First-principles data

When the Cl(O)–V(Al) center in α-aluminum(III) oxide (R-3c) (charge +1, spin 1/2, about C1 symmetry, nucleus: Al with 6 O at 1.81 to 2.01 Å, 1.92 Å from the atom with the most spin) is calculated with r2SCAN on HSE06 geometries (remark: the ground state is unsure), the e²qQ/h of ²⁷Al is -4.97 MHz and the integrated spin magnetization in the atom's Voronoi volume is -0.005 electrons.